Calculated properties

r²SCAN gives Sr3P2 (C2/m) a computed least direct gap of 1.98 eV. r²SCAN predicts that Hf3Nb4N8 (P63/mmc, #194) has a formation energy of -1.62 eV/atom. r²SCAN predicts that MnZn15Ge16SbAs24P7 (P1, #1) has a bulk modulus of 71 GPa. r²SCAN predicts that Ta2FeAl3 (P63/mmc, #194) has a formation energy of -0.37 eV/atom.